DFT results

PET-MAD-S 1.6 (machine-learned potential) run on cubic Y₃AlP₄ in Pm3̄m, #221 finished: bulk modulus B0 = 80 GPa